Simulation summary

crystal, space group, system, theory, calculated band gap [eV]
Pb4S3Se, P2_1/m, "(100) surface, film 7.9 angstroms in thickness", DFT-LDA, 1.12
Mg4Pt2PdAg, R-3m, "(11-20) surface, film 11.2 angstroms in thickness", vdW-DF2, 0.00
Mo2RhNi, I4/mmm, -, DFT-LDA, 0.00
ZrTiSe2Te2, P2/m, -, HSE06+D3(BJ), 0.00